[SevenNet-l3i5 (machine-learned potential)] ordered Mg0.5Zn0.5O (I212121, no. 24), substitutional Al impurity at the Zn site, doped at 1 in 8, biaxially strained by -1% in the (100) plane: ΔE_sub = -2.89 eV